Computed values

Calculations on trichloro(cyclopentadienyl)hafnium adsorbed on a full inhibitor layer of acetic acid (bound by AcOH + OH* → C2H3O2* + H2O; 3.4 per nm²), less one molecule per cell, on OH-terminated amorphous SiO<sub>2</sub> (4.1 OH nm⁻²) (supercell area of 1.45 nm²) with transition-state theory on rev-vdW-DF2//r²SCAN+rVV10 (remark: not checked against measurements; one patch of a glass that a learned potential made; the slab has a lower form; with estimated vibrations) yield a Arrhenius activation energy of molecular desorption (250 °C) of 0.73 eV, a log10 of the rate constant of molecular desorption in s⁻¹ (150 °C) of 9.0, a log10 of the rate constant of molecular desorption in s⁻¹ (250 °C) of 10.7 and a log10 of the rate constant of molecular desorption in s⁻¹ (350 °C) of 11.9. Calculations on tetraisopropoxohafnium adsorbed on amorphous MoO3 with 4.1 OH per nm² (a model of molybdenum's native oxide) (1.46 nm² cell) with transition-state theory on rev-vdW-DF2//r²SCAN+rVV10 (remark: not checked against measurements; includes a rearrangement of the surface; one patch of a glass that a learned potential made) yield a Arrhenius activation energy of molecular desorption (250 °C) of 1.58 eV, a log10 of the rate constant of molecular desorption in s⁻¹ (150 °C) of 2.9, a log10 of the rate constant of molecular desorption in s⁻¹ (250 °C) of 6.6, a log10 of the rate constant of molecular desorption in s⁻¹ (350 °C) of 9.0 and a log10 of the rate constant of molecular desorption in s⁻¹ (450 °C) of 10.7. Calculations on (1-ethyl-1,4-cyclohexadiene)(ethylbenzene)ruthenium adsorbed on OH-terminated amorphous Ta<sub>2</sub>O<sub>5</sub> (4.7 OH nm⁻²) (supercell area of 1.27 nm²) with transition-state theory on r²SCAN+rVV10 (remark: not checked against measurements; one patch of a glass that a learned potential made; the slab has a lower form) yield a Arrhenius activation energy of molecular desorption (250 °C) of 1.35 eV, a log10 of the prefactor of molecular desorption in s⁻¹ (250 °C) of 18.5, a log10 of the rate constant of molecular desorption in s⁻¹ (150 °C) of 2.4, a log10 of the rate constant of molecular desorption in s⁻¹ (250 °C) of 5.5, a log10 of the rate constant of molecular desorption in s⁻¹ (350 °C) of 7.6 and a log10 of the rate constant of molecular desorption in s⁻¹ (450 °C) of 9.1. Calculations on tricarbonyl(trimethylenemethane)ruthenium adsorbed on a full inhibitor layer of bis(dimethylamino)dimethylsilane (bound by SiMe2(NMe2)2 → SiC6H17N2* + ½ H2; 1.2 per nm²) on clean (111) facet of Pt (supercell area of 1.67 nm²) with transition-state theory on optB88-vdW//r²SCAN+rVV10 (remark: not checked against measurements; with estimated vibrations) yield a Arrhenius activation energy of molecular desorption (250 °C) of 1.63 eV, a log10 of the rate constant of molecular desorption in s⁻¹ (150 °C) of -0.5, a log10 of the rate constant of molecular desorption in s⁻¹ (250 °C) of 3.2 and a log10 of the rate constant of molecular desorption in s⁻¹ (350 °C) of 5.7. Calculations on bis(ethylbenzene)molybdenum adsorbed on a full inhibitor layer of ethanol (bound by EtOH → C2H5O* + ½ H2; 6.7 per nm²), less one molecule per cell, on clean (100) surface of TiN (supercell area of 1.78 nm²) with transition-state theory on optB88-vdW//r²SCAN+rVV10 (remark: not checked against measurements; with estimated vibrations) yield a Arrhenius activation energy of molecular desorption (250 °C) of 0.97 eV, a log10 of the rate constant of molecular desorption in s⁻¹ (150 °C) of 6.9, a log10 of the rate constant of molecular desorption in s⁻¹ (250 °C) of 9.1 and a log10 of the rate constant of molecular desorption in s⁻¹ (350 °C) of 10.6. With transition-state theory on HSE06-D3(BJ)//r²SCAN+rVV10, we obtain for MoO2Cl2 adsorbed on a full inhibitor layer of butanethiol (bound by BuSH + OH* → C4H9S* + H2O; 3.3 per nm²), less one molecule per cell, on OH-terminated amorphous HfO<sub>2</sub> (6.7 OH nm⁻²) (supercell area of 1.19 nm²) (remark: not checked against measurements; one patch of a glass that a learned potential made; with estimated vibrations) a Arrhenius activation energy of molecular desorption (400 °C) of 1.35 eV, a log10 of the rate constant of molecular desorption in s⁻¹ (250 °C) of 5.3, a log10 of the rate constant of molecular desorption in s⁻¹ (400 °C) of 8.2 and a log10 of the rate constant of molecular desorption in s⁻¹ (550 °C) of 10.0. With transition-state theory on r²SCAN+rVV10, we obtain for HfCl4 adsorbed on a full inhibitor layer of acetylacetone (enol) (bound by Hacac → C5H7O2* + ½ H2; 2.7 per nm²) on bare Cu(111) (1.48 nm² cell) (remark: not checked against measurements; the inhibitors move aside, over an unknown barrier; with estimated vibrations) a Arrhenius activation energy of molecular desorption (250 °C) of 2.09 eV, a log10 of the prefactor of molecular desorption in s⁻¹ (250 °C) of 16.8, a log10 of the rate constant of molecular desorption in s⁻¹ (150 °C) of -8.1, a log10 of the rate constant of molecular desorption in s⁻¹ (250 °C) of -3.3 and a log10 of the rate constant of molecular desorption in s⁻¹ (350 °C) of -0.1. Calculations on (cyclopentadienyl)tris(dimethylamido)hafnium adsorbed on a full inhibitor layer of methanesulfonic acid (bound by MeSO3H → CH3SO3* + ½ H2; 6.1 per nm²), less one molecule per cell, on clean (110) facet of W (supercell area of 1.48 nm²) with transition-state theory on optB88-vdW//r²SCAN+rVV10 (remark: not checked against measurements; with estimated vibrations) yield a Arrhenius activation energy of molecular desorption (250 °C) of 0.93 eV, a log10 of the rate constant of molecular desorption in s⁻¹ (150 °C) of 8.1, a log10 of the rate constant of molecular desorption in s⁻¹ (250 °C) of 10.2 and a log10 of the rate constant of molecular desorption in s⁻¹ (350 °C) of 11.6. Calculations on AsH3 adsorbed on amorphous Si3N4 with 4.3 NH2 and 4.3 NH per nm² (1.16 nm² cell) with transition-state theory on HSE06-D3(BJ)//r²SCAN+rVV10 (remark: not checked against measurements; one patch of a glass that a learned potential made; the slab has a lower form) yield a Arrhenius activation energy of molecular desorption (250 °C) of 0.39 eV, a log10 of the rate constant of molecular desorption in s⁻¹ (150 °C) of 10.2, a log10 of the rate constant of molecular desorption in s⁻¹ (250 °C) of 11.1, a log10 of the rate constant of molecular desorption in s⁻¹ (350 °C) of 11.7 and a log10 of the rate constant of molecular desorption in s⁻¹ (450 °C) of 12.1. With transition-state theory on optB88-vdW//r²SCAN+rVV10, we obtain for (cyclopentadienyl)tris(dimethylamido)hafnium adsorbed on clean (0001) facet of Ru (supercell area of 1.01 nm²) (remark: not checked against measurements; crowded by its periodic images) a Arrhenius activation energy of molecular desorption (250 °C) of 2.65 eV, a log10 of the rate constant of molecular desorption in s⁻¹ (150 °C) of -7.8, a log10 of the rate constant of molecular desorption in s⁻¹ (250 °C) of -1.7, a log10 of the rate constant of molecular desorption in s⁻¹ (350 °C) of 2.3 and a log10 of the rate constant of molecular desorption in s⁻¹ (450 °C) of 5.3. With transition-state theory on ωB97M-V//r²SCAN+rVV10, we obtain for H2O adsorbed on a full inhibitor layer of butylphosphonic acid (bound by BuPO3H2 + OH* → PC4H10O3* + H2O; 5.4 per nm²) on amorphous Al2O3 with 7.2 OH per nm² (1.11 nm² cell) (remark: r2SCAN+rVV10 missed its lab check on layers' densities and losses; one patch of a glass that a learned potential made; the reference surface relaxed to a lower form; the slab has a lower form) a Arrhenius activation energy of molecular desorption (250 °C) of 0.39 eV, a log10 of the rate constant of molecular desorption in s⁻¹ (150 °C) of 11.1, a log10 of the rate constant of molecular desorption in s⁻¹ (250 °C) of 12.0, a log10 of the rate constant of molecular desorption in s⁻¹ (350 °C) of 12.6 and a log10 of the rate constant of molecular desorption in s⁻¹ (450 °C) of 13.0. With transition-state theory on rev-vdW-DF2//r²SCAN+rVV10, we obtain for TiCl4 adsorbed on OH-terminated amorphous TiO<sub>2</sub> (4.1 OH nm⁻²) (supercell area of 1.46 nm²) (remark: not checked against measurements; one patch of a glass that a learned potential made; the adsorbed molecule has a nearly broken bond) a Arrhenius activation energy of molecular desorption (250 °C) of 1.11 eV, a log10 of the rate constant of molecular desorption in s⁻¹ (150 °C) of 4.4, a log10 of the rate constant of molecular desorption in s⁻¹ (250 °C) of 7.0, a log10 of the rate constant of molecular desorption in s⁻¹ (350 °C) of 8.7 and a log10 of the rate constant of molecular desorption in s⁻¹ (450 °C) of 9.9.